## InMnSe₃Y (space group Cmcm, No. 63)
r2SCAN+rVV10 results
mean electron effective mass: 1.90 electron masses

## Ba2FeO4 (space group P21/c)
r2SCAN+U results
mean electron effective mass: 20.00 electron masses

## CaO₆PuSr₂ (space group P2₁/c, No. 14)
r2SCAN results
mean electron effective mass: 18.00 electron masses

## Au₃Bi₄Y₃ (space group I4̄3d, No. 220)
r2SCAN+rVV10 results
mean electron effective mass: 0.19 electron masses

## LiNaO₃Pt (space group P2₁/m, No. 11)
r2SCAN results
mean electron effective mass: 1.90 electron masses

## CdH₆KRh (space group P312, No. 149)
r2SCAN results
mean electron effective mass: 0.88 electron masses

## CuO₆Y₃ (space group P1̄, No. 2)
r2SCAN results
mean electron effective mass: 2.30 electron masses

## Ba4Fe2S4I5 (space group I4/m)
r2SCAN+rVV10 results
mean electron effective mass: 3.00 electron masses

## AuBaBiCa (space group F4̄3m, No. 216)
r2SCAN+rVV10 results
mean electron effective mass: 0.15 electron masses

## Ba₂H₆Zn (space group Fm3̄m, No. 225)
r2SCAN results
mean electron effective mass: 0.39 electron masses

## Br₄NaNbO (space group C2, No. 5)
r2SCAN+rVV10 results
mean electron effective mass: 1.50 electron masses

## TlSrSCl (space group R3m)
r2SCAN+rVV10 results
mean electron effective mass: 1.40 electron masses

## C₁₂H₁₉Cl₂N₃OPd (space group P1̄, No. 2)
r2SCAN+rVV10 results
mean electron effective mass: 3.30 electron masses

## vacancy-ordered double perovskite rubidium hexabromostannate
r2SCAN+rVV10 results
mean electron effective mass: 0.35 electron masses

## AlCaF₆Fr (space group Imma, No. 74)
r2SCAN results
mean electron effective mass: 0.48 electron masses

## HNa₂O₅PZn (space group P2₁/c, No. 14)
r2SCAN results
mean electron effective mass: 0.52 electron masses

## Cl₂Gd₂Ge (space group P3̄m1, No. 164)
r2SCAN+rVV10 results
mean electron effective mass: 0.38 electron masses

## AgF₈Na₂Ti (space group Cmmm, No. 65)
r2SCAN results
mean electron effective mass: 26.00 electron masses

## Li₂O₁₁Ta₄ (space group R3̄c, No. 167)
r2SCAN results
mean electron effective mass: 1.40 electron masses

## AsBr₈Tl₅ (space group F4̄3m, No. 216)
r2SCAN+rVV10 results
mean electron effective mass: 4.60 electron masses

## C₁₃H₂₀N₂O₅ (space group C2/c, No. 15)
r2SCAN+rVV10 results
mean electron effective mass: 2.90 electron masses

## Ag₂Cl₆SnZn (space group R3, No. 146)
r2SCAN results
mean electron effective mass: 0.92 electron masses

## CsPS₄Sr (space group P2₁/m, No. 11)
r2SCAN+rVV10 results
mean electron effective mass: 0.73 electron masses

## CuPRb₂ (space group Cmcm, No. 63)
r2SCAN+rVV10 results
mean electron effective mass: 0.44 electron masses

## C₆H₁₆B₁₀ (space group P1̄, No. 2)
r2SCAN+rVV10 results
mean electron effective mass: 2.00 electron masses

## CrF₆Zr (space group I4/mmm, No. 139)
r2SCAN+U results
mean electron effective mass: 9.50 electron masses

## Cl₈Na₂SrZr (space group P2/m, No. 10)
r2SCAN+rVV10 results
mean electron effective mass: 6.20 electron masses

## Ag₂S₆Sc₂U (space group C2/m, No. 12)
r2SCAN results
mean electron effective mass: 20.00 electron masses

## OsOF4 (space group P212121)
r2SCAN+rVV10 results
mean electron effective mass: 11.00 electron masses

## CuMnO₁₄P₄Ra₂ (space group P1, No. 1)
r2SCAN+U results
mean electron effective mass: 30.00 electron masses

## Cs₂GeS₃ (space group C2/m, No. 12)
r2SCAN+rVV10 results
mean electron effective mass: 2.10 electron masses

## PtSe (space group P4₂/m, No. 84)
r2SCAN results
mean electron effective mass: 0.48 electron masses